Computed values

Task: estimate the DFT-PBEsol result for RhCu2In (space group P4/mmm).
Answer: formation energy -0.16 eV/atom

Task: estimate the PET-MAD-S 1.6 (machine-learned potential) result for cubic zirconium monogermanide (space group #225).
Answer: formation energy -0.78 eV/atom

Q: What does WC give for BAsO4 (space group F-43m)?
A: The formation energy is -1.29 eV/atom.

Task: estimate the revTPSS result for AgSnSb (space group F-43m).
Answer: formation energy 0.03 eV/atom